Calculated properties

Ta-Be compound TaBe$_{3}$ [R$\bar{3}$m, No. 166], (10$\bar{1}$1) facet by r²SCAN → γ$_{surf}$ 3.0 J/m2
Ta$_{2}$O$_{3}$Br$_{3}$ [Amm2, No. 38], gap: G0W0, wavelength: 589, thickness: 500 by r²SCAN with independent particles and G0W0's gap → linear absorption coefficient at a wavelength of 589 nm 0.00 per μm, theoretical maximum solar cell efficiency for a film 500 nm thick 2.8 %, independent-particle electronic dielectric constant 3.54
Mo2Ru [I4/mmm] by r²SCAN (remark: the magnetic order is undecided) → net magnetic moment μ 0.0 μB per atom
CaMgMn2O4 [R-3m] by r²SCAN, with HSE06's ε∞ → highest zone-centre vibrational frequency including the LO shift 615 1/cm
titanium vanadium nitride Ti$_{4}$VN$_{4}$ [I4/m, No. 87] by r²SCAN → shear modulus 155 GPa, modulus of elasticity 378 GPa
In$_{4}$AsSe$_{3}$ [Pm$\bar{3}$m, No. 221], (211) facet by r²SCAN → γ$_{surf}$ 0.3 J/m2
InGa2N3 [Cc] by HSE06 → calculated band gap 2.2 eV
Mn3Nb6O11 [P-3m1] by r²SCAN+U (remark: the magnetic order is undecided) → largest local moment 4.21 μ_B, μ$_{0M}$ 0.00 T, energy by which FM order is favored over the best competing order -29 meV per magnetic atom
rutile TiO$_{2}$ [P4$_{2}$/mnm, No. 136] by r²SCAN+U → density ρ 4.23 g/cm³, signed distance to the hull of all other phases (positive above) 8 meV atom⁻¹ [experiment: density 4.245 g/cm³ (rutile)]
Pt6SbAsTe2 [R3m] by r²SCAN+D4 → net magnetic moment μ 0.0 μB per atom
Ge$_{4}$TeO$_{11}$ [P$\bar{1}$, No. 2], (1$\bar{1}$1) facet by r²SCAN → ionization potential 8.0 eV
La$_{2}$Sn$_{2}$O$_{7}$ pyrochlore, carriers: holes by HSE06 → minimum vertical separation between the two highest valence bands near the VBM (HSE06) 0.02 eV
alpha-CsSb [P2$_{1}$2$_{1}$2$_{1}$, No. 19], (102) facet by r²SCAN → γ$_{surf}$ 0.2 J/m2
spinel CdAl$_{2}$O$_{4}$ [Fd$\bar{3}$m, No. 227], (311) facet by r²SCAN → γ$_{surf}$ 1.4 J/m2
wurtzite BSb, temperature: 300 by Boltzmann equation in r²SCAN → mean phonon thermal conductivity at 300 K calculated with the r2SCAN functional 316.0 W m⁻¹ K⁻¹, minimum principal component of κ$_{ph}$(300 K) from the BTE at the r²SCAN level 286.08 W m⁻¹ K⁻¹, κ$_{L}$,max/κ$_{L}$,min at 300 K (r2SCAN, BTE) 1.16, mean phonon Γ/ω at 300 K (r2SCAN BTE) 0.04 %, relative coherence contribution to the lattice thermal conductivity at 300 K (BTE, r2SCAN) 0.01 %
KCa$_{4}$(AsO$_{4}$)$_{3}$ [C2/c, No. 15] by r²SCAN → formation energy from the elements -2.4 eV/atom
(OF$_{2}$)(SF$_{6}$) [P$\bar{1}$, No. 2] by HSE06 → calculated E$_{g}$ (direct) 6.38 eV
copper mercury gallium telluride CuHgGaTe$_{3}$ [Cm, No. 8] by HSE06 with spin-orbit coupling → bandgap calculated using HSE06 with SOC 0.29 eV, VB-edge spin splitting Δ$_{v}$ from HSE06 20 meV, HSE06 k-linear spin-splitting coefficient at the VBM 1.32 eV Å, relative weight of the Rashba component in the HSE06 valence-band-edge spin texture 79 %, single-axis spin fraction at the valence band edge in HSE06 90 %, overall weight of one spin axis in the VB-edge spin texture with the HSE06 hybrid functional 79 %
ScSeS [P-1] by AMSET without the carriers' screening of phonons (r²SCAN's bands fitted to HSE06's, with spin-orbit coupling) → relative contribution of polar optical phonons to hole scattering in the pure crystal at 600 K 92 %, AMSET p-type PF_best/PF_worst at 600 K and the optimal doping for the best axis 16.4, maximum p-type power factor along the best axis at 600 K from AMSET 29.0 μW/(cm K²), σ (p = 10¹⁹ cm⁻³, 600 K, AMSET) 26 S/cm, hole mobility at p = 10¹⁹ cm⁻³ and 600 K (AMSET) 16 cm² V⁻¹ s⁻¹
CdSiN$_{2}$ [I$\bar{4}$2d, No. 122] by r²SCAN+rVV10 → shear modulus 96 GPa, modulus of elasticity 247 GPa
LiGaAlAsTe$_{2}$ [Cmc2$_{1}$, No. 36] by r²SCAN → ε$_{elec}$ from r2SCAN 7.20
zinc beryllium sulfide ZnBe$_{2}$S$_{3}$ [Imm2, No. 44], temperature: 300 by r²SCAN → lattice thermal conductivity along the most conductive direction at 300 K (BTE, r2SCAN) 34.50 W m⁻¹ K⁻¹, direction-averaged phonon thermal conductivity of the isotopically pure crystal at 300 K from the Boltzmann transport equation with r2SCAN 30.58 W m⁻¹ K⁻¹, four-phonon scattering fraction for heat-carrying modes at 300 K from the Boltzmann transport equation with r2SCAN 5.3 %, Λ$_{50}$ at 300 K (phonon BTE, r2SCAN) 374.1 nm, κ$_{ph}$,a (300 K, r2SCAN BTE) 26.91 W m⁻¹ K⁻¹, b-axis κ$_{l}$ at T = 300 K obtained by solving the BTE with the r²SCAN functional 34.50 W m⁻¹ K⁻¹
BaSn2Sb2 [R-3m] by r²SCAN+rVV10 → density ρ 6.05 g/cm³, signed distance to the hull of all other phases (positive above) 2 meV atom⁻¹, E$_{coh}$ per atom 3.49 eV/atom
neodymium nickel tantalum oxide Nd$_{3}$Ni$_{2}$TaO$_{9}$ [P2$_{1}$/c, No. 14] by r²SCAN+U → density ρ 7.88 g/cm³